Calculated properties

the gas-phase oxidative addition of CH4 to CoCl2 to form CoH(CH3)Cl2 was studied in ωB97M-V//ωB97X-D3(BJ) (remark: this method missed its lab check on transition metals' reaction enthalpies; spin-contaminated; a species has a lower, rearranged form), where its reaction enthalpy at 298 K equals 238.0 kJ/mol, its Gibbs energy of reaction at 100 °C and 1 bar equals 282.3 kJ/mol, its Gibbs energy of reaction at 200 °C and 1 bar equals 293.5 kJ/mol, its Gibbs energy of reaction at 300 °C and 1 bar equals 304.3 kJ/mol and its Gibbs energy of reaction at 400 °C and 1 bar equals 314.7 kJ/mol.
The (Li_Zn–Ag_Zn) defect complex in wurtzite ZnO (charge -1, spin 1/2, about Cs symmetry, nucleus: O with 1 Li at 1.92 Å and 3 Zn at 1.93 Å, 4.6 Å from the atom with the most spin) was studied in DD-PBE0 on HSE06 geometries, where its isotropic ¹⁷O hyperfine coupling a equals -1.51 MHz, its axial ¹⁷O hyperfine coupling b (A∥ = a + 2b) equals -1.46 MHz, its quadrupole coupling eQVzz/h of ¹⁷O equals 3.10 MHz and its net spin on the atom (in its Voronoi cell) equals 0.008 electrons.
The band of the symmetric Hf-O stretch of OH bonded to Hf (mixed with the bend of OH bonded to Hf; antisymmetric Al-O stretch of OH bonded to two Al; one mode per cell) at the reacting site after the step O-H* + O-Hf(OH)3* → (O)2Hf(OH)2* + H2O (earlier: HfCl4 binds at O-H and loses Cl as HCl, then H2O replaces the grafted group's Cl with OH, releasing HCl (three times)) on hydroxylated α-Al2O3(0001) surface with 15.3 bridging OH groups per nm² (A_cell = 1.4 nm²) was studied in PBEsol (remark: the product may have lower forms), where its mean length of the stretching bonds equals 1.994 Å.
The (W_Hf–S_O) defect complex in m-HfO2 (charge +1, spin 1/2, on the O site with 4 Hf at a mean 2.20 Å, about C1 symmetry, nucleus: O with 1 W at 1.95 Å and 2 Hf at 2.10 Å, 1.95 Å from the atom with the most spin) was studied in DD-PBE0 on HSE06 geometries, where its isotropic ¹⁷O hyperfine coupling a equals 0.08 MHz, its axial ¹⁷O hyperfine coupling b (A∥ = a + 2b) equals -5.47 MHz and its net spin on the atom (in its Voronoi cell) equals 0.035 electrons.
C migration by the interstitial mechanism in TiAlN2 (I41/amd) (at rest C takes a site of N and pushes that atom out, at the highest saddle for diffusion within the (001) plane, C next to 2 Al and 2 N and 4 Ti) was studied in r²SCAN, where its vibrational energy ħω of C in the fixed host (lower of two modes across the path) equals 72 meV and its vibrational energy ħω of C in the fixed host (higher of two modes across the path) equals 129 meV.
The recoil ejection of F from the surface of TiN(111), with a full layer of F in the places of the next N (F bonded to 3 Ti atoms of the slab and 0.02 Å lower than the highest atom, initial velocity along the outward normal, 0.93 nm² supercell, T = 0 K) was studied in r2SCAN molecular dynamics (remark: not checked against measurements; from the kinematics of one elastic head-on hit from behind, so not a sputtering threshold), where its minimum He ion energy to give the threshold recoil equals 12.0 eV, its minimum Ne ion energy to give the threshold recoil equals 6.92 eV, its minimum Ar ion energy to give the threshold recoil equals 7.92 eV, its minimum Kr ion energy to give the threshold recoil equals 11.5 eV, its minimum Xe ion energy to give the threshold recoil equals 15.7 eV and its minimum electron energy to give the threshold recoil equals 56.7 keV.
Within HSE06 on r2SCAN geometries, an H atom (neighbours Zn at 1.63 Å (which has 3 O), Zn at 1.73 Å (3 O); nearest O at 2.74 and 2.84 Å) at an O vacancy holding one H (charge +1; as H on metal; the missing O was bonded to 1 Ga and 3 Zn; nearest metals Zn at 1.9 Å, Zn at 1.9 Å, Ga at 2.4 Å, Zn at 3.0 Å and Ga at 3.4 Å) in amorphous In-Ga-Zn-O (In:Ga:Zn = 1:3:2) (remark: such values missed their lab check, which had only other elements; a learned potential made the glass; the sign means little, as η is near 1) is found to have a quadrupole coupling C_Q of ²H of 0.044 MHz and a field-gradient asymmetry η of 0.98.
layered hexagonal (held flat) AlN with P on 4.17% of the anion sites (stress-free, Al48P2N46 cell) was studied in r2SCAN+rVV10 (remark: not checked against measurements), where its lattice constant a equals 3.312 Å and its lattice constant c equals 4.237 Å.
Within rev-vdW-DF2, an ordered monolayer of the carboxylic acid C11H5F17O2 (R-COOH → RCOO* + ½ H2, R = 1H,1H,2H,2H-perfluorodecyl) on bare Re(0001) (3.81 molecules per nm², 1 per cell) (remark: this kind of calculation missed its lab check; such changes were mostly too negative) is found to have a change in work function on coating of 0.28 eV.
The reaction O-H* + Ta(NMe2)5 → O-Ta(NMe2)4* + HNMe2 (first ligand exchange) on hydroxylated hexagonal La2O3(0001) surface with 10.0 OH/nm² (lateral cell area of 1.20 nm²) was studied in transition-state theory on rev-vdW-DF2//r2SCAN+rVV10 (remark: r2SCAN+rVV10 missed its lab check on barriers), where its log10 of the rate constant of crossing the barrier in s⁻¹ (from the adsorbed state, 100 °C) equals 11.3, its log10 of the rate constant of crossing the barrier in s⁻¹ (from the adsorbed state, 200 °C) equals 11.6, its log10 of the rate constant of crossing the barrier in s⁻¹ (from the adsorbed state, 300 °C) equals 11.8 and its log10 of the rate constant of crossing the barrier in s⁻¹ (from the adsorbed state, 400 °C) equals 12.0.
Within PBEsol, rocksalt ZnO with 1 Zn replaced by Be in a supercell of 16 formula units (R3m phase, no external stress, a ≤ b ≤ c in pseudocubic notation) (remark: the same calculation in r2SCAN+rVV10 missed its lab check; the gap is narrow, which makes responses unsure) is found to have a soft-mode share of the ionic permittivity along a of 0.13, a soft-mode share of the ionic permittivity along b of 0.13 and a soft-mode share of the ionic permittivity along c of 0.13.
the surface reaction Mo(C6H6)(ads) → Mo(ads) + C6H6(ads) on Mo(321) (O precoverage 16.2 nm⁻²) (lateral cell area: 1.11 nm²) was studied in harmonic transition-state theory on optB88-vdW//rev-vdW-DF2 (remark: the same calculation in rev-vdW-DF2 missed its lab check on clean surfaces' barriers; an adsorbed state may be short-lived; the surface itself rearranges; the layer rearranges into a higher form than its reference, and a lower one may exist; a lower path may have been missed; only an estimate, as no saddle converged), where its log10 of the forward rate constant in s⁻¹ (200 °C) equals -5.2, its log10 of the forward rate constant in s⁻¹ (300 °C) equals -1.8 and its log10 of the forward rate constant in s⁻¹ (400 °C) equals 0.4.
Within r²SCAN, Fe on Zr's site in monoclinic ZrO2 (P21/c) (net spin 5 μB at charge -1 and 4 μB at charge -2) (remark: the host also self-traps holes; such barriers missed their lab check, and real ones can be far lower) is found to have a classical capture barrier from the configuration-coordinate curves (hole capture at charge -2) of 1.74 eV and a Marcus capture barrier (hole capture at charge -2) of 1.65 eV.
A Re_Ga center in GaAlSb2 (No. 115) (alloy with ordered site occupancies) was studied in r2SCAN+rVV10 with HSE06 band edges, where its zero phonon line (electron capture at charge +1) equals 0.86 eV, its relaxation energy (electron capture at charge +1) equals 0.06 eV and its emission width at 300 K (electron capture at charge +1) equals 0.13 eV.
An isolated [100] nanowire with a diameter of 0.62 nm, made of TaC (No. 225) (modeled as a periodic Ta6C6 cell of 12 atoms) was studied in r²SCAN (remark: this method missed its lab check on elements' work functions), where its work function equals 3.30 eV.
Within CCSD(T) with measured sublimation enthalpies, the reaction Ni(Me-amd)2(g) + 15 O3(g) → Ni(s) + 4 CO2(g) + 4 HCN(g) + 15 O2(g) + 7 H2O(g) (Me-amd: N,N'-dimethylacetamidinate) is found to have a reaction enthalpy at 298 K of -53.01 eV.
Within r²SCAN, F at the coincidence heterointerface formed by Ta-terminated trigonal Ta2N(0001) and Cu(111) (most stable interstitial site, one solute atom per 0.72 nm², matched at 13:9 surface cells, rotated by 13.9°, Ta2N strained by -1.2% and -1.2%) (remark: not checked against measurements; an idealized interface, with no sites tried inside the Ta2N) is found to have a segregation energy from a substitutional site in bulk Cu (negative if bound) of -0.99 eV.
Within RPBE on r2SCAN+rVV10 geometries, a wurtzite Al0.67Sc0.33N(0001) film sandwiched between two Mo(110) electrodes under short-circuit boundary conditions (8 cation planes thick, ordered alloy with zigzag chains of the rarer cation, bcc Mo strained to fit the film, abrupt single-domain model, with Al in place of all the outermost cations at its top interface, polarized toward the top interface) (remark: not checked against measurements) is found to have an out-of-plane electric field in the film (negative if it opposes the polarization) of 2.3 MV/cm.
4-atom Sb cluster on the Rh(111) surface (most stable three-dimensional or standing geometry) was studied in PBEsol, where its shortest Sb-Sb distance within the cluster equals 2.76 Å, its shortest distance to a surface Rh atom equals 2.54 Å, its net Bader charge on the cluster equals 1.13 e, its net Hirshfeld spin moment on the cluster equals 0.0 μB and its adhesion energy against the free cluster frozen in this shape (positive if bound) equals 10.24 eV.
CH2CH(ads) → CH2(ads) + CH(ads) on mixed-terminated (Si/Ti) Ti5Si3(0001) was studied in rev-vdW-DF2 (remark: this method missed its lab check; the program warned about an electronic state), where its activation barrier from the adsorbed reactant equals 1.04 eV.
SiH2I2 on the Co/Si-terminated (100) surface of CoSi at an initial Cl coverage of 8.5 atoms nm⁻² (lateral cell area: 1.17 nm²) was studied in r2SCAN+rVV10//rev-vdW-DF2 (remark: the slab's lower magnetic state isn't used; a rough estimate, and no saddle), where its energy to press the molecule through the layer, relative to the gas equals 0.94 eV.
Within r²SCAN, interstitial O near the interface of Al2O3 on cation-terminated In0.5Ga0.5As(001) (0.7 Å into the In0.5Ga0.5As from interface 2, the lower cation-terminated (001) face of In0.5Ga0.5As against Al2O3, bonded to 1 As + 1 In at charge +2, bonded to 1 Al + 1 Ga + 1 In at charge -2) (remark: one site in one model; one charge is only metastable; includes a wider rearrangement of the stack; the defect moves or rebonds away from this site; a charge may be bound only by the small cell; its depth differs with its charge; the same calculation in HSE06 missed its lab check) is found to have a transition level above valence band of In0.5Ga0.5As (0/-2) of 0.20 eV.
An O atom (bonded to 3 In; to 4 In without the defect; 2.35 Å from the defect) at an O vacancy (charge +2; the missing O was bonded to 3 In and 1 Zn; nearest metals In at 2.3 Å, In at 2.5 Å, In at 2.6 Å, In at 2.8 Å and Zn at 2.9 Å) in amorphous In-Zn oxide (In:Zn = 2:1) was studied in r²SCAN (remark: such values missed their lab check; a learned potential made the glass; includes a lasting rearrangement of the glass), where its quadrupole coupling C_Q of ¹⁷O equals 6.60 MHz and its field-gradient asymmetry η equals 0.43.
Cl_1 on clean MgO(100) was studied in transition-state theory on rev-vdW-DF2 with r2SCAN+rVV10's prefactor (remark: the same calculation in r2SCAN+rVV10 missed its lab check on barriers), where its rate per path of hopping in the easiest direction (25 °C) equals 5.5e+08 s⁻¹, its rate per path of hopping in the easiest direction (100 °C) equals 2.7e+09 s⁻¹, its rate per path of hopping in the easiest direction (250 °C) equals 1.6e+10 s⁻¹ and its rate per path of hopping in the easiest direction (400 °C) equals 4.4e+10 s⁻¹.